DFT results

formula	symmetry	case	theory	ionization potential (IP) [eV]
BiLiSr (100) surface	Pnma, No. 62	terminated by half a plane of Sr over Li, Bi, Bi, Li, 2 Sr and Li, from the bulk band edges	DFT-HSE06	1.81
zinc fluoroborate (110) surface	C2/c, No. 15	terminated by F over B, from the bulk band edges	DFT-HSE06	12.06
ClGdMoO₄ (110) surface	C2/m, No. 12	terminated by Cl over O, from the bulk band edges	DFT-HSE06	9.21
BaO₈V₃ (001) surface	P2₁/m, No. 11	terminated by O over Ba, from the bulk band edges	DFT-HSE06	5.76
B₆Ba₂CoO₁₂ (01-12) surface	R-3, No. 148	terminated by O (out of BO) over Ba, B (out of BO) and O, from the bulk band edges	r²SCAN+U	5.81
MnNa₆Te₄ (11-20) surface	P6₃mc, No. 186	terminated by Na (out of NaTe) over Te (out of NaTe) and Na, from the bulk band edges	DFT-HSE06	4.13
AsOYZn (001) surface	P4/nmm, No. 129	terminated by half a plane of Zn over As, from the bulk band edges	DFT-HSE06	4.89
disilicon dinitride oxide (100) surface	Cmc2₁, No. 36	terminated by half a plane of O over Si, from the bulk band edges	DFT-HSE06	11.31